Compound	Space group	System	Functional	Remark	Substitution energy [eV]
GaInCuAgSe$_{4}$	I$\bar{4}$	point defect Pb$_\text{Cu}$, 1 in 4	PBEsol	-	1.1
AgCaF$_{4}$	I4/mcm	point defect Cl$_\text{F}$, 1 in 16	AM05	doubtful: it includes the strain energy of another functional's geometry	2.2
Ti2Sn	P63/mmc	Au substituting for Sn, 1 in 12	r2SCAN	doubtful	0.4
PtZr$_{2}$HfTe$_{8}$	P3m1	point defect Se$_\text{Te}$ (site 3 of 8), 1 in 32	MACE-MPA-0 (machine-learned potential)	doubtful: it includes the strain energy of another functional's geometry	-0.6
Ga$_{4}$Pd$_{6}$Y	P$\bar{6}$m2	point defect Zn$_\text{Ga}$ (9-fold site), 1 in 12	r2SCAN	-	0.6
In7P3As3Sb	Imm2	S substituting for P (site 2 of 3), 1 in 6	PET-OMAD-S (machine-learned potential)	-	-0.4
TaPtCuZn	F-43m	Mn substituting for Pt, 1 in 8	r2SCAN+rVV10	-	2.1
RbTe	P$\bar{6}$2m	point defect P$_\text{Te}$ (site 2 of 2), 1 in 18	MACE-MPA-0 (machine-learned potential)	doubtful: the cells may differ in a second way, such as a distortion that only some of them made, so their differences needn't come from the stated change	1.6
VZr$_{6}$Sb$_{2}$	P31m	point defect Si$_\text{Sb}$, 1 in 6	r2SCAN	-	0.3
TiMo2AlC2	P63/mmc	Re substituting for Mo, 1 in 16	HSE06	-	0.4
SnCoNa$_{2}$O$_{4}$	P2/m	point defect N$_\text{O}$ (3-fold site), 1 in 16	r2SCAN	-	4.2
Sn$_{3}$Pt$_{2}$	R$\bar{3}$c	point defect Pb$_\text{Sn}$, 1 in 18	rev-vdW-DF2	doubtful: it includes the strain energy of another functional's geometry	0.5
D019 trititanium aluminide	-	point defect Nb$_\text{Al}$, 1 in 6	r2SCAN	-	2.0
LaAl3Ge2	P63/mmc	Cd substituting for Al (7-fold site), 1 in 18	r2SCAN	-	0.4
Au$_{5}$La	P6/mmm	point defect Ta$_\text{La}$, 1 in 6	HSE06	doubtful: it includes the strain energy of another functional's geometry	5.1
InNi$_{4}$Zr	F$\bar{4}$3m	point defect Ga$_\text{In}$, 1 in 4	mBEEF	doubtful: it includes the strain energy of another functional's geometry	-0.3